compound; space group; system; functional; remark; result
Ru2Si; P-62m; on the lattice of Co2Si; r2SCAN; -; "mean nearest-neighbour distance 2.252 Å; average Ru-site bond length (first coordination sphere) 2.526 Å"
Fr2CdH4; No. 139; applied [001]–[110] shear of +1.8%; HSE06; -; "mean nearest-neighbour distance 2.354 Å; shortest bond length from H to its first coordination sphere 1.927 Å; distance from hydrogen to the furthest atom in its first coordination sphere 2.242 Å"
Ga2NP; No. 160; +2% uniaxial deformation along [1-100], cell otherwise fixed; PBEsol; -; "mean nearest-neighbour distance 2.071 Å; shortest bond length from P to its first coordination sphere 2.264 Å; distance from phosphorus to the furthest atom in its first coordination sphere 2.354 Å"
AlB2N3; No. 156; +2% biaxial strain in (11-20), no Poisson relaxation; r2SCAN; -; "mean nearest-neighbour distance 1.612 Å; shortest bond length from B to its first coordination sphere 1.545 Å; distance from boron to the furthest atom in its first coordination sphere 1.729 Å"
Sr4HfPbO8; No. 10; applied [001]–[010] shear of +6.75%; r2SCAN; -; "mean nearest-neighbour distance 2.232 Å; shortest bond length from Sr to its first coordination sphere 2.459 Å; distance from strontium to the furthest atom in its first coordination sphere 2.937 Å"
α-Zr2N2S; -; -2.4% uniaxial deformation along [0001], cell otherwise fixed; r2SCAN; -; "mean nearest-neighbour distance 2.266 Å; shortest bond length from Zr to its first coordination sphere 2.135 Å; distance from zirconium to the furthest atom in its first coordination sphere 2.147 Å"
CrRu5; No. 65; -; PBEsol; -; "mean nearest-neighbour distance 2.631 Å; lattice constant a 3.740 Å; cell length c 3.738 Å; average nearest-neighbor distance at the 12-coordinate Ru site 2.647 Å"
Cs2NaIrCl6; No. 225; +1.6% uniaxial deformation along [110], cell otherwise fixed; r2SCAN; -; "mean nearest-neighbour distance 2.670 Å; shortest bond length from Cs to its first coordination sphere 3.653 Å; distance from cesium to the furthest atom in its first coordination sphere 3.711 Å"
Ga7P3As3Sb; R3m; +2.4% uniaxial strain along [0001], other dimensions held; r2SCAN; -; "mean nearest-neighbour distance 2.434 Å; shortest bond length from Ga to its first coordination sphere 2.382 Å; distance from gallium to the furthest atom in its first coordination sphere 2.687 Å"
Heusler MnCo2Ti; No. 225; cell parameters taken from MnCo2Sn; r2SCAN; doubtful; "mean nearest-neighbour distance 2.577 Å; average nearest-neighbor distance at the 8-coordinate Ti site 2.577 Å"
alpha-V2O5; Pmmn; +3% biaxial strain in the (100) plane, other dimensions held; r2SCAN; -; "mean nearest-neighbour distance 1.691 Å; shortest bond length from V to its first coordination sphere 1.571 Å; distance from vanadium to the furthest atom in its first coordination sphere 2.084 Å"
NaLaGeO4; No. 129; cell parameters taken from NaLaHfO4; r2SCAN; doubtful: two programs disagree under PBEsol; mean nearest-neighbour distance 2.144 Å
MgGe2; No. 166; cell parameters taken from MgSi2; r2SCAN; -; "mean nearest-neighbour distance 2.567 Å; average nearest-neighbor distance at the 3-coordinate Ge site 2.449 Å"
TaZrMoP3; R3; on the lattice of TaNbMoP3; r2SCAN; -; "mean nearest-neighbour distance 2.488 Å; average nearest-neighbor distance at the 6-coordinate Zr site 2.533 Å"
W2HfSi2C5; No. 156; cell parameters taken from W2TiSi2C5; r2SCAN; -; "mean nearest-neighbour distance 1.934 Å; average nearest-neighbor distance at the 4-coordinate Hf site 2.091 Å"
MgTiAu2; P63/mmc; on the lattice of MgScAu2; r2SCAN; -; "mean nearest-neighbour distance 2.767 Å; average nearest-neighbor distance at the 8-coordinate Ti site 2.956 Å"